With DFT-HSE06, we obtain for neutral interstitial H (H$_\text{i}$) in La$_2$MgSn$_8$ (P4/mmm) (33-atom cell, from the pure elements) (remark: doubtful: it includes the strain energy of another functional's geometry) a formation energy of 0.52 eV.

Calculations on AlBaMgPt$_2$ (1 0 0) (I$\bar{4}$m2) (4.3 Å film) with r²SCAN+SOC yield a work function of 2.61 eV.

With HISS+SOC, we obtain for the (11-20) surface of Cs4ZnAs2 (R-3m) (9.2 Å film) (remark: doubtful: it includes the strain energy of another functional's geometry) a surface energy of 0.24 J/m².

Calculations on a neutral Cu-on-Rh antisite (site 1 of 3) in Rh3Ni3Cu2Al8 (P4/mmm) (32-atom cell) with HSEsol yield a density of states within about 0.4 eV of the Fermi level of 0.240 states/eV per atom.

With r²SCAN+D3(BJ), we obtain for an isolated sheet of Se$_5$Sn (C2/m) (4 layers) an ionization energy of 5.93 eV.

Calculations on IrSi$_3$Th (I4mm) with TASK yield a density of states within about 0.4 eV of the Fermi level of 0.322 states/eV per atom.

With TASK, we obtain for PdTe$_4$Ti (P$\bar{3}$m1) a density of states within about 0.4 eV of the Fermi level of 0.517 states/eV per atom.

Calculations on the (100) surface of YRh2Zn4 (P42/mnm) (3.7 Å film) with optB88-vdW yield a density of states within about 0.2 eV of the Fermi level of 0.390 states/eV per atom.

Calculations on the (100) surface of YCu4As2 (P42/mnm) (7.3 Å film) with rMS-RPBEl (remark: doubtful: it includes the strain energy of another functional's geometry) yield a surface energy of 1.00 J/m².

Calculations on NbPt$_2$S$_8$Sn (C2/m) with r²SCAN+rVV10 yield a lattice constant a of 22.81 Å, a lattice constant b of 3.535 Å and a lattice constant c of 6.280 Å.

With DD-r²SCANH, we obtain for a neutral Ga vacancy (VGa) (site 2 of 2) in Ga$_2$Mg$_3$O$_8$Sn (Cm) (28-atom cell) a computed gap between filled and empty levels of 3.424 eV, a net spin moment of the cell of 3 μB and a largest spin moment on one atom of 0.861 μB.

With DFT-PBEsol, we obtain for Au$_8$CuTi (C2/m) a volume of 16.3 Å³ per atom.

Calculations on In substituting for Hg in Cu2HgSiSeTe3 (Cm) (1 in 4) with DFT-HSE06 yield a computed widest gap near the Fermi level of 0.290 eV and a computed gap between filled and empty levels of 0.000 eV.

Calculations on Ni$_2$PtW (1 0 0) (I$\bar{4}$m2) (3.6 Å film) with DFT-HSE06 yield a work function of 5.16 eV.

Calculations on Al$_2$InSb$_3$ (0 1 0) (Imm2) (13.3 Å film) with DFT-r2SCAN yield an electron affinity of 4.10 eV.

Calculations on V substituting for Ta in TaWMoP3 (R3) (1 in 4) with DFT-r2SCAN yield a substitution energy of 0.07 eV.